HgEuGeSe₄ (Ama2), Ga substitutional on Ge, on 1 of 4 sublattice sites
functional: DFT (PBEsol)
substitution energy: -0.9 eV

TaCr₃Cu₂S₈ (R3̄m), Cd substitutional on Cr, on 1 of 6 sublattice sites
functional: PET-OMat-S (machine-learned potential)
remark: not the ground state
substitution energy: 1.6 eV

PdCa₄N₂ (Cmcm), Ba substitutional on Ca (4-fold site), on 1 of 16 sublattice sites
functional: HSE06 hybrid DFT
substitution energy: 0.6 eV

ilmenite-type lithium metaniobate (R3̄), P substitutional on O, on 1 of 24 sublattice sites
functional: r2SCAN meta-GGA
substitution energy: 6.7 eV

CuIr₃Hf₄ (Pmm2), Mn substitutional on Cu, on 1 of 4 sublattice sites
functional: optB88-vdW
remark: doubtful: it includes the strain energy of another functional's geometry
substitution energy: 0.7 eV

Nb₄Ta₄AsP₇ (Cm), Hf substitutional on Ta (site 2 of 4), on 1 of 8 sublattice sites
functional: r²SCAN+SOC
remark: doubtful: it includes the strain energy of another functional's geometry
substitution energy: -0.4 eV

Y₄PSe₂S (P2/m), Sb substitutional on P, on 1 of 4 sublattice sites
functional: r2SCAN meta-GGA
substitution energy: 1.9 eV

burnt lime, Bi substitutional on Ca, on 1 of 16 sublattice sites
functional: DFT (PBEsol)
substitution energy: 6.3 eV

Co₄AsSb₃ (Pmm2), Sn substitutional on As, on 1 of 4 sublattice sites
functional: r2SCAN meta-GGA
substitution energy: 0.2 eV

Al₇Au (Fm3̄m), Ge substitutional on Al (next to 12 Al), on 1 of 56 sublattice sites
functional: DFT (PBEsol)
substitution energy: 0.3 eV

AlZn₂Rh₄Hf (P4/mmm), In substitutional on Al, on 1 of 4 sublattice sites
functional: DFT (PBEsol)
substitution energy: 1.4 eV

IrYO₅ (C2/c), P substitutional on O (site 1 of 3), on 1 of 20 sublattice sites
functional: DFT-LDA
remark: doubtful: it includes the strain energy of another functional's geometry
substitution energy: 1.9 eV

Rh₆SrSb₃As (P6̄m2), Ru substitutional on Rh (11-fold site), on 1 of 18 sublattice sites
functional: DFT-LDA
remark: doubtful: it includes the strain energy of another functional's geometry
substitution energy: 0.6 eV

PdSc₂ (Fd3̄m), Mg substitutional on Sc (14-fold site), on 1 of 16 sublattice sites
functional: DFT-LDA
remark: doubtful: it includes the strain energy of another functional's geometry
substitution energy: 0.3 eV

FeSc₂SrO₆ (R3̄), Co substitutional on Fe, on 1 of 4 sublattice sites
functional: r2SCAN meta-GGA
remark: doubtful: the cells may differ in a second way, such as a distortion that only some of them made, so their differences needn't come from the stated change
substitution energy: 1.1 eV

AgTe₃I (Pmna), Se substitutional on Te (3-fold site), on 1 of 24 sublattice sites
functional: r²SCAN+D3(BJ)
remark: doubtful: it includes the strain energy of another functional's geometry
substitution energy: 0.0 eV

tin oxalate (C2/c), B substitutional on C, on 1 of 12 sublattice sites
functional: r2SCAN meta-GGA
remark: doubtful: it includes the strain energy of another functional's geometry
substitution energy: -0.7 eV

Al₃Cu₂NiIr₂ (Cmm2), Pt substitutional on Ni, on 1 of 4 sublattice sites
functional: r²SCAN+rVV10
remark: doubtful: it includes the strain energy of another functional's geometry
substitution energy: -0.3 eV

Ni₆RhFe (P4/mmm), Ru substitutional on Fe, on 1 of 4 sublattice sites
functional: vdW-DF2
remark: doubtful: it includes the strain energy of another functional's geometry
substitution energy: 0.8 eV

Zr₃Se₂Te₄ (P3̄m1), Bi substitutional on Se, on 1 of 8 sublattice sites
functional: r2SCAN meta-GGA
remark: doubtful: it includes the strain energy of another functional's geometry
substitution energy: 2.7 eV

ZnNi₃O₇ (R3̄), S substitutional on O (next to 3 Ni), on 1 of 28 sublattice sites
functional: r²SCAN+rVV10
substitution energy: 1.3 eV

RuZr₆Te₂ (P31m), I substitutional on Te, on 1 of 6 sublattice sites
functional: HSE06 hybrid DFT
substitution energy: 1.9 eV

1T-SiTe2 (P-3m1), Ag substituting for Si, 1 in 9
functional: r²SCAN+D3(BJ)
substitution energy: 0.2 eV

Sn2TiO4 (P42/mbc), P substituting for Sn, 1 in 8
functional: BLYP
remark: doubtful: it includes the strain energy of another functional's geometry
substitution energy: 0.6 eV